First-principles data

Within optB88-vdW//rev-vdW-DF2, the reaction Rh(CH2CHCHCH2)(Cp)* → Rh(cyclo[CCHCHCHCH])(CH2CHCHCH2)* + H* on Rh(111) precovered with 12.7 H per nm² (1.57 nm² cell) (remark: the same calculation in rev-vdW-DF2 missed its lab check on clean surfaces' barriers; an adsorbate's ring lies on the surface, and has nearly left its metal; an adsorbed state may be short-lived; the barrier may be too high, as the path starts above the reactants' lowest state) is found to have a forward activation barrier from the adsorbed reactant of 1.39 eV. Within DD-r²SCAN, C on O's site next to Sn on Hf's site in monoclinic HfO2 (P21/c) (on the O site with 4 Hf neighbours at a mean 2.20 Å, net spin 2 μB at charge 0 and 1 μB at charge -1, in a metastable form at charge 0) (remark: one charge is never the lowest (negative U); such values missed their lab check) is found to have a vertical optical emission energy, conduction band to defect, charge 0 before capture of 2.41 eV and a vertical electron photoionization energy of the defect in charge state -1 of 4.48 eV. Mg on Si's site next to P on Si's site in β-Si3N4 (P63/m) (charge +1, spin 1, about C1 symmetry, nucleus: Mg with 4 N at 1.91 to 1.98 Å, part of the defect, 1.98 Å from the atom with the most spin) was studied in PBEsol on HSE06 geometries (remark: the isotropic part lacks core polarization), where its isotropic part of the ²⁵Mg hyperfine tensor equals 2.09 MHz and its anisotropic ²⁵Mg hyperfine coupling constant b (A∥ = a + 2b) equals 0.06 MHz. Within RPBE-D3//r²SCAN+rVV10, Si2H6 on Ge(100)-(2×1) where every dimer carries one OH on one atom and one H on the other, the OH always on the same side of the row (coverage 0.78 per nm², reacted: split into SiOH3 (with OH from the surface, on Ge) and SiH4 (unbound), 1 Si-H and 1 Si-Si bonds opened and 1 Si-H bond formed) (remark: not checked against measurements; other products may be lower) is found to have a ΔE_ads, reactive, from the gas phase (exothermic < 0) of -1.28 eV. Within r²SCAN+rVV10 on rescaled rev-vdW-DF2 geometries, nitrogen interstitial in the subsurface region of Nb(110) (1.6 N atoms/nm², most stable site 2.15 to 4.3 Å deep) (remark: the same calculation in rev-vdW-DF2 missed its lab check on pure metals) is found to have an incorporation energy of N with μ_N = E(NH3) − 3/2 E(H2) (gas-phase molecules, negative when exothermic) of -1.96 eV and a ΔE relative to on-surface N of 0.04 eV. Mn on In's site at the P core of the Lomer edge dislocation in InP (F-43m) (Burgers vector 1/2⟨110⟩, line along ⟨110⟩, glide plane (001), core structure: 5/7 ring, one defect per 16.7 Å of line) was studied in DFT (r2SCAN) (remark: the crystal between the cell's cores is strongly sheared), where its distance between manganese and its closest atom in the bulk, charge -1 equals 2.46 Å, its Löwdin charge of Mn in the bulk, charge state -1 equals 1.09 e and its Hirshfeld-projected atomic moment of manganese in the bulk for defect charge -1 equals 4.35 Bohr magnetons. the initial complex formed between Nb(CH3)3Cl2 and HCOOH in the gas phase before protolytic cleavage to Nb(HCOO)(CH3)2Cl2 and CH4 (singlet) was studied in PBE0-D3(BJ)//ωB97X-D3(BJ) (remark: not checked against measurements), where its relative enthalpy ΔH at 298 K (isolated reactants taken as zero) equals -29.4 kJ/mol. a shorted metal-ferroelectric-metal structure of Pca2_1 HfO2(001) with Mo(110) as top and bottom electrodes (8 cation planes thick, bcc Mo strained to fit the film, abrupt single-domain model, polarization counted from cubic fluorite, with 1/2 O removed and 1/2 N added for each outermost cation at its top interface, polarized away from the top interface) was studied in RPBE on r²SCAN+rVV10 geometries (remark: not checked against measurements), where its change in the top electron barrier on going from the stoichiometric to the off-stoichiometric interface equals 0.15 eV. oxygen vacancy near the a-La2O3/a-SiO2 interface (0.3 Å into the amorphous SiO2 from interface 1) was studied in HISS (remark: one site in one model; a metastable level in HSE06; the same calculation in HSE06 missed its lab check), where its (+2/+1) charge transition level above the a-La2O3 VBM equals 3.18 eV and its (+1/0) charge transition level above the a-La2O3 VBM equals 2.69 eV. Ti on the Si site at the coincidence interface between tetragonal WSi2(110) and N-terminated TiN(111) (one solute atom per 0.71 nm², matched at 4:9 surface cells, rotated by 0.2°, TiN strained by 1.2% and 0.4%) was studied in RPBE (remark: the same calculation in r2SCAN missed its lab check; an idealized interface, with no sites tried inside the TiN; the fracture surfaces are metastable), where its solute-induced change in the work of separation per solute atom in the Rice-Wang model, solute on the WSi2 side after fracture (negative = embrittling) equals 0.08 eV. The C–S complex (C_As–S_As) in GaAs (gallium arsenide) (charge 0, atom: Ga with 1 C at 2.02 Å, 2 As at 2.49 Å and 1 S at 2.69 Å, 2.0 Å from the defect) was studied in PBEsol ΔSCF on r²SCAN geometries (remark: such values missed their lab check, which had only other elements; one k-point can split like atoms by about 0.3 eV), where its binding-energy shift of the Ga 2p photoemission peak from its position in the defect-free material equals 0.26 eV. A Ga atom (bonded to 4 O; 2.77 Å from the defect) at interstitial H (charge -1; as H on metal; nearest metals Ga at 1.5 Å, Ga at 2.8 Å, Ga at 3.0 Å, Ga at 3.3 Å and In at 3.4 Å) in non-crystalline In-Ga oxide of metal composition In:Ga = 1:2 was studied in DFT (r2SCAN) (remark: not checked against measurements; a learned potential made the glass; usually not the lowest form at this charge; without the cell's charged background, about 0.2 eV higher per unit of positive charge; with the core hole its sign may differ), where its Ga 1s binding energy shift in the initial-state approximation, relative to the Ga mean in the pristine film equals -0.06 eV and its Ga 1s BE shift (initial state only, same atom, defective minus pristine) equals 0.14 eV. The Pt–Zn complex (Pt_Si–Zn_Si) in Si (silicon) (in its lowest form at each charge) was studied in hybrid DFT (HSE06), where its defect level E(0/-1) − Ev, hydrostatic strain with ΔV/V₀ = -1.5% equals 0.973 eV, its defect level E(0/-1) − Ev, hydrostatic strain with ΔV/V₀ = +1.5% equals 0.924 eV, its charge transition level ε(0/-1) relative to the VBM at -2% biaxial strain in the (001) plane, most favorable defect orientation equals 0.824 eV, its charge transition level ε(0/-1) relative to the VBM at +2% biaxial strain in the (001) plane, most favorable defect orientation equals 0.679 eV, its (0/-1) charge transition level above the VBM at -1% strain under uniaxial stress along [110], most favorable defect orientation equals 0.861 eV and its (0/-1) charge transition level above the VBM at +1% strain under uniaxial stress along [110], most favorable defect orientation equals 0.844 eV. Within DFT (PBEsol), antipolar orthorhombic (Pbca) HfO2 with Ba on 3.12% of the cation sites and Mo on 3.12% of the cation sites (stress-free, one quasi-random Hf30BaMoO64 cell) (remark: not checked against measurements) is found to have a pseudocubic short-axis length of 5.012 Å, a median of the three pseudocubic lattice parameters of 5.068 Å and a largest pseudocubic lattice parameter of 5.232 Å. Within r²SCAN on HSE06 geometries, the Si–O complex (Si_C–O_i) in 4H-silicon carbide (P63mc) (4H polytype, charge -1, spin 1/2, on the hexagonal site of C, about Cs symmetry, nucleus: Si with 1 O at 1.82 Å and 4 Si at 2.15 to 2.24 Å, part of the defect and with the most spin) (remark: this charge is never the stable one; the isotropic part lacks core polarization) is found to have an isotropic ²⁹Si hyperfine parameter A_iso of -80.6 MHz and an anisotropic ²⁹Si hyperfine constant b (A∥ = a + 2b) of -17.5 MHz. Within HSE06-D3(BJ)//r²SCAN+rVV10, the etch step (*NH)(*O)SiF2 + HF(g) → (*NH)SiF3 + *OH (HF breaking the Si-O back bond; once the site has reacted with 1 HF) on a-Si2N2O with coverages of 1.7 nm⁻² for NH2, 3.4 nm⁻² for OH and 3.4 nm⁻² for NH (at the Si that starts bonded to F at 1.58, F at 1.60, O at 1.62 and N at 1.68 Å, whose 1.62 Å bond breaks, 1.18 nm² cell) (remark: r2SCAN+rVV10 missed its lab check on barriers; a higher saddle may lie on the way; its edge-sharing tetrahedra may be unusually reactive; one patch of a glass that a learned potential made; one site of one small amorphous model; the surface is metastable, as it has a lower form) is found to have an intrinsic activation barrier (referenced to the adsorbed reactants) of 2.00 eV, an energy of the transition state with respect to the infinitely separated reactants of 1.04 eV and an Ea,rev of 1.17 eV. Within r²SCAN+rVV10, a loss peak (mostly the umbrella of CH3 bonded to Si) in the infrared difference spectrum (after less before, reacting groups only, field normal to the surface, 20 cm-1 line width) of the step O-SiMe3* + ZrCl4 → O-ZrCl3* + SiMe3Cl (earlier: SiMe3(NMe2) binds at O-H and loses NMe2 as HNMe2) on OH-terminated α-cristobalite SiO2(101) with 4.9 single Si-OH groups per nm² (1.6 nm² cell) (remark: such values missed their lab check in r2SCAN+rVV10; the product may have lower forms) is found to have a harmonic frequency of 1275 cm⁻¹. S diffusion along the Σ7 (21-30)[0001] symmetric tilt grain boundary in hcp Ru was studied in DFT (r2SCAN) (remark: this method missed its lab check), where its ΔE_seg (reference: most stable solute site in bulk Ru, negative = segregation favored) equals -2.44 eV. Within DFT (r2SCAN), an As vacancy with added F near the interface of Al2O3 on cation-terminated In0.5Ga0.5As(001) (4.9 Å into the In0.5Ga0.5As from interface 1, the upper cation-terminated (001) face of In0.5Ga0.5As against Al2O3) (remark: one site in one model; includes a wider rearrangement of the stack; not checked against measurements) is found to have a F passivation (binding) energy vs. interstitial F at 6.6 Å depth in In0.5Ga0.5As, EF − E_VBM = 0 in In0.5Ga0.5As, positive if bound of 1.94 eV, an Eb (positive = bound) vs. F_i at 6.6 Å depth in In0.5Ga0.5As, EF = (EV + EC)/2 of In0.5Ga0.5As of 1.75 eV and an E_bind(F) w.r.t. F_i 6.6 Å into In0.5Ga0.5As, positive if bound, EF at CBM(In0.5Ga0.5As) of 1.62 eV. interstitial Cl in amorphous In-Ga-Zn oxide (In:Ga:Zn = 2:1:1) was studied in DFT (r2SCAN) (remark: a learned potential made the glass; not checked against measurements; a lower hop is often missed; one hop doesn't show how mobile it is; the sites that gave a value needn't be typical), where its σ_site of the lowest single-jump barrier for Cl migration, charge -1 equals 0.50 eV. the gas-phase dissociation GaMe2(iBu) → GaMe(iBu) + CH3 was studied in CCSD(T)//ωB97X-D3(BJ) (remark: not checked against measurements), where its energy required to break the bond at T = 0 K equals 3.26 eV. the gas-phase protolysis Ni(acac)2 + CH3CH(CH3)OH → Ni(CH3CH(CH3)O)(acac) + Hacac (Hacac: acetylacetone (enol), acac: acetylacetonate) was studied in r²SCAN-D4//ωB97X-D3(BJ) (remark: the same calculation in ωB97M-V missed its lab check on transition metals' reaction enthalpies; a ground state's spin is unsure), where its heat of reaction ΔH at 298 K equals 93.7 kJ/mol. A C atom (in a molecule with no bond to the surface; bonded to 3 H and C; one of 12 alike) of intact adsorbed Hf(OtBu)4 on hydroxyl-covered (0001) face of alpha-Al2O3 bearing 15.3 bridged OH groups per square nanometre (coverage 0.73 per nm²) was studied in r²SCAN on r²SCAN+rVV10 geometries, where its C Bader charge (ground state) equals 0.00 e, its Bader charge on C in the core-hole state, including the charge of the hole equals -1.10 e, its gain in QTAIM electron population of the adsorbate due to the core hole (exaggerates the charge transfer) equals 0.05 and its range of initial-state C 1s core-level shifts among like atoms (max − min) equals 0.24 eV. Within DFT (r2SCAN), the F–vacancy complex (F_O–V_Zr) in zircon-type ZrSiO4 (charge -3) (remark: such values missed their lab check, which had only other elements) is found to have a Zr 3d initial-state CLS (binding-energy scale, perfect-crystal reference) of one atom at a distance of 2.9 Å from the defect centre of -0.73 eV.